Calculated properties

Q: What does r²SCAN give for AgTaTeO₆ (P-31c) (at 600 K)?
A: The frequency at 50% cumulative lattice thermal conductivity is 61 cm^-1 and the frequency at 90% cumulative lattice thermal conductivity is 268 cm^-1.

Q: What does r2SCAN+U give for Sr₅Mn₅O₁₃ (P4/m) (at 600 K)?
A: The frequency at 50% cumulative lattice thermal conductivity is 69 cm^-1 and the frequency at 90% cumulative lattice thermal conductivity is 305 cm^-1.

Q: What does r2SCAN+U give for ScGaCr₂O₆ (R3) (at 600 K)?
A: The frequency at 50% cumulative lattice thermal conductivity is 87 cm^-1 and the frequency at 90% cumulative lattice thermal conductivity is 256 cm^-1.

Q: What does r2SCAN+U give for MnSnF₆ (R-3) (at 300 K)?
A: The frequency at 50% cumulative lattice thermal conductivity is 52 cm^-1 and the frequency at 90% cumulative lattice thermal conductivity is 156 cm^-1.